Calculated properties

Q: What does DFT (r2SCAN) give for polar Pca2₁ Hf0.5Zr0.5O2 containing Sr on 3.12% of cation sites together with compensating O-site vacancies on 1.56% of O sites ((001) film with ε_xx = ε_yy = +1% in the film plane, one Zr16Hf15SrO63 SQS supercell, all polar units switched together via the tetragonal phase) (remark: not checked against measurements)?
A: The switching barrier E_b is 54.0 meV per formula unit, the ΔE between final and initial polarization states, E_final − E_initial, with dopants kept on their original sites is 24.3 meV per formula unit and the ½ΔP on switching, c-axis component is 43.2 μC/cm2.